Simulation summary

Within r²SCAN+rVV10, the reaction As-Se + HF → As-F + H-Se of one molecule with one As-Se bond in amorphous As2Se3 (at one 2.4 Å bond picked as typical, with the attacked As bonded to 3 Se, and the leaving Se to 2 As at an angle of 106° to the bond) (remark: not checked against measurements; a learned potential made the glass) is found to have a pre-reaction complex (PRC) formation energy from the free gas molecule and the empty glass host of -0.34 eV.